First-principles data

crystal, symmetry, theory, E_form [eV per atom]
ordered MoSe0.5S1.5, #11, r²SCAN+rVV10, -0.9